Calculated properties

compound	space group	case	functional	remark	result
aluminum nitride	-	complex formed by Ti substituting for Al and Sc substituting for Al, lowest-energy structure taken separately for each charge	HSE06	not checked against measurements	variation in defect formation energy with Fermi level at the top of the valence band, charge state +1, isotropic volume change of -1.5% 193 meV; variation in defect formation energy with Fermi level at the top of the valence band, charge state +1, isotropic volume change of +1.5% -187 meV; formation energy at -2% (001) biaxial strain relative to the unstrained crystal, charge state +1, Fermi level at the valence band maximum 336 meV; formation energy at +2% (001) biaxial strain relative to the unstrained crystal, charge state +1, Fermi level at the valence band maximum -355 meV; formation enthalpy change of the defect in charge state +1 with uniaxial loading along [100] to -1% strain, preferred orientation, Fermi energy at the valence-band edge 50 meV; formation enthalpy change of the defect in charge state +1 with uniaxial loading along [100] to +1% strain, preferred orientation, Fermi energy at the valence-band edge -64 meV
4H-silicon carbide	P6₃mc	complex formed by Be substituting for Si and Be substituting for Si, lowest-energy structure taken separately for each charge	HSE06	the pair may not be bound; not checked against measurements	variation in defect formation energy with Fermi level at the top of the valence band, charge state -2, isotropic volume change of -1.5% -20 meV; variation in defect formation energy with Fermi level at the top of the valence band, charge state -2, isotropic volume change of +1.5% 8 meV; formation energy at -2% (001) biaxial strain relative to the unstrained crystal, charge state -2, Fermi level at the valence band maximum -356 meV; formation energy at +2% (001) biaxial strain relative to the unstrained crystal, charge state -2, Fermi level at the valence band maximum -155 meV; formation enthalpy change of the defect in charge state -2 with uniaxial loading along [100] to -1% strain, preferred orientation, Fermi energy at the valence-band edge -238 meV; formation enthalpy change of the defect in charge state -2 with uniaxial loading along [100] to +1% strain, preferred orientation, Fermi energy at the valence-band edge -106 meV